Calculated properties

| crystal | symmetry | case | functional | remark | result | measured |
|---|---|---|---|---|---|---|
| rubidium hydride | I4/mmm | (001) biaxial strain, ε<sub>∥</sub> = -2% | GGA-PBEsol | - | a-axis lattice constant 4.093 Å; cell parameter along the c axis 5.944 Å | - |
| TaTiSi<sub>2</sub> | Pmc2<sub>1</sub> | (010) surface plane, thickness t = 10.0 Å | r2SCAN+SOC | - | work function 4.22 eV | - |
| ordered CdSe<sub>0.5</sub>S<sub>0.5</sub> | P-4m2 | - | GGA-PBEsol | - | frequency of the highest optical mode at Γ in the computed cell 270.7 cm-1; ΔH<sub>mix</sub> relative to CdSe (F-43m) and CdS (F-43m) 5.753 meV atom⁻¹ | - |
| ordered In<sub>0.5</sub>Ga<sub>0.5</sub>P<sub>0.5</sub>As<sub>0.5</sub> | C222 | neutral P antisite on the As site, -2.4% biaxial strain in the (110) plane of the ordered structure, 32-atom supercell | HSE06@PBE | - | calculated max. energy gap near E<sub>F</sub> 0.966 eV; calculated energy gap between occupied and unoccupied states 0.966 eV | - |
| rhombohedral lanthanum oxyfluoride | R-3m | (0001) surface plane, thickness t = 6.7 Å | PW91 | - | E<sub>vac</sub> − E<sub>VBM</sub> 5.61 eV | - |
| B2 ScRu | Pm-3m | (110) surface, 18.2 Å film | SevenNet-l3i5 (machine-learned potential) | - | surface energy 1.53 J m⁻² | - |
| zinc sulfide | Cm | - | GGA-PBEsol | - | a-axis lattice constant 6.554 Å; b lattice parameter 3.783 Å; cell parameter along the c axis 15.63 Å | - |
| ordered InTe<sub>0.5</sub>Se<sub>0.5</sub> | R3m | - | PET-OMat-S+D3(BJ) (machine-learned potential) | without LO-TO splitting | maximum zone-center phonon frequency (no LO-TO splitting) 207 cm-1 | - |
| ZrOSe | P4/nmm | - | r²SCAN | - | a-axis lattice constant 3.675 Å; cell parameter along the c axis 6.676 Å; crystal density 6.859 g/cc; average nearest-neighbor distance 2.433 Å; minimum distance between any two atoms 2.210 Å | - |
| Na3LiH4 | Pm-3m | - | PW91 | - | formation energy from the elements -0.22 eV/atom | - |
| calcium fluoride | Fm-3m | neutral F self-interstitial, simulation box of 24 atoms | WC | - | net μ<sub>spin</sub> per cell 1 Bohr magnetons; largest local spin magnetic moment μ<sub>spin</sub> 0.467 Bohr magnetons | - |
| Cs<sub>2</sub>PtC<sub>2</sub> | P-3m1 | neutral Cs vacancy, vs. pure elements, 30 atoms/cell | GGA-PBE | doubtful: it includes the strain energy of another functional's geometry | defect formation energy 1.32 eV | - |
| Ga<sub>3</sub>PAs<sub>2</sub> | P6<sub>3</sub>mc | - | PET-OMat-S+D3(BJ) (machine-learned potential) | - | atomic volume 22.0 Å3/atom | - |
| rutile germanium dioxide | - | (101) surface plane, thickness t = 9.6 Å | GLLB-SC | - | calculated direct gap E<sub>g</sub>,dir 3.293 eV | bulk GeO2 (rutile, P42/mnm): band gap 4.6 eV |
| cubic sodium selenoantimonate | - | - | HSE | doubtful | calculated max. energy gap near E<sub>F</sub> 1.849 eV | - |
| ordered Cd<sub>0.5</sub>Zn<sub>0.5</sub>SnO<sub>3</sub> | R3 | - | GGA-PBE | - | a-axis lattice constant 5.478 Å; cell parameter along the c axis 14.70 Å; crystal density 6.665 g/cc; average nearest-neighbor distance 2.088 Å; average distance between Sn and its 6 nearest neighbours 2.112 Å | - |
| ScAlN2 | P4/mmm | - | GGA-PBEsol | doubtful: it includes the strain energy of another functional's geometry | formation energy from the elements -1.56 eV/atom | - |
| TiSiC<sub>2</sub> | P3m1 | N replacing C (next to 1 Si and 3 Ti), biaxially strained by -1.5% in the ordered crystal's own (0001) plane, 1 out of 16 | GGA-PBEsol | - | net μ<sub>spin</sub> per cell 0.990 Bohr magnetons; largest local spin magnetic moment μ<sub>spin</sub> 0.117 Bohr magnetons | - |
| MgZn2O3 | P-3m1 | neutral Zn vacancy, under +3% of biaxial strain in the (0001) plane ({111} on the underlying cubic axes), 24-atom cell, from the pure elements | PBE+D3(BJ) | - | defect formation energy 4.83 eV | - |
| RhCu<sub>2</sub> | I4/mmm | (001) surface plane, thickness t = 21.8 Å | GGA-PBE | - | D(E) averaged from about 0.2 eV below to about 0.2 eV above E<sub>F</sub> 1.124 states/eV per atom | - |
| gallium bismuthide | - | (110)-cut slab, ca. 9 Å thick, outermost bismuth exchanged for arsenic | LDA | - | E<sub>vac</sub> − E<sub>VBM</sub> 4.75 eV | - |
| SC16 gallium arsenide | Pa-3 | neutral Ga antisite on the As site, simulation box of 32 atoms | PBE+D4 | - | calculated energy gap between occupied and unoccupied states 0.000 eV | - |
| PbSnSe<sub>2</sub> | P4/nmm | (100) surface plane, thickness t = 6.5 Å | GGA-PBEsol | - | surface energy 0.53 J m⁻² | - |
| Ge<sub>5</sub>Sn<sub>7</sub> | Pmm2 | As replacing Ge (site 4 of 5), As doping level: 20% | rev-vdW-DF2 | - | D(E) averaged from about 0.4 eV below to about 0.4 eV above E<sub>F</sub> 0.175 states/eV per atom | - |
| zinc metasilicate | R32 | neutral Zn antisite on the Si site, simulation box of 40 atoms | GGA-PBEsol | doubtful: the moment doesn't fit the electron count, so bands are partly filled on this k-mesh | net μ<sub>spin</sub> per cell 1.45 Bohr magnetons; largest local spin magnetic moment μ<sub>spin</sub> 0.148 Bohr magnetons | - |
| In<sub>6</sub>AsP<sub>2</sub>Sb<sub>3</sub> | P31m | - | PET-OMAD-S (machine-learned potential) | - | speed of sound (longitudinal, polycrystalline) 3.757 km s⁻¹; shear sound speed (polycrystalline) 1.975 km s⁻¹; elastic-constant Debye temperature T<sub>D</sub> 210.9 K | - |
| indium sulfide | Imm2 | - | r2SCAN+SOC | - | calculated band gap 1.15 eV | In2S3 (β, I41/amd): band gap 2.0 eV |
| PdPb<sub>2</sub>Sn<sub>2</sub> | P2/c | - | GGA-PBE | - | a-axis lattice constant 6.772 Å; b lattice parameter 6.659 Å; cell parameter along the c axis 6.692 Å; crystal density 9.384 g/cc; average nearest-neighbor distance 2.863 Å; conventional unit-cell parameter β 117.2 ° | - |
| CsCl-type AlPd | - | (110) surface plane, thickness t = 10.8 Å | PW91 | doubtful: it includes the strain energy of another functional's geometry | surface energy 1.08 J m⁻² | - |
| beta-BaZn2As2 | I4/mmm | (101) surface, 3.9 Å film | GGA-PBEsol | - | electron affinity 3.41 eV | - |
| YSc5N6 | C2/m | (100) surface, 9.6 Å film | LDA | - | E<sub>vac</sub> − E<sub>VBM</sub> 3.63 eV | - |
| MnNi<sub>2</sub> | - | (110)-cut slab, ~8 Å thick | GGA-PBEsol | - | D(E) averaged from about 0.2 eV below to about 0.2 eV above E<sub>F</sub> 1.139 states/eV per atom; spin polarization P close to the Fermi level -28.09 %; largest local spin magnetic moment μ<sub>spin</sub> 3.732 Bohr magnetons | - |